| Formula | Symmetry | Theory | Imaginary dielectric function ε2 (interband only) at 0.5 eV | Imaginary dielectric function ε2 (interband only) at 0.75 eV | Imaginary dielectric function ε2 (interband only) at 1 eV | Imaginary dielectric function ε2 (interband only) at 1.25 eV | Imaginary dielectric function ε2 (interband only) at 1.5 eV | Imaginary dielectric function ε2 (interband only) at 2 eV |
|---|---|---|---|---|---|---|---|---|
| Y₈Sb₃Te₄S | No. 166 | r²SCAN+rVV10 | 25 | 24 | 11 | 6.0 | 4.9 | 5.2 |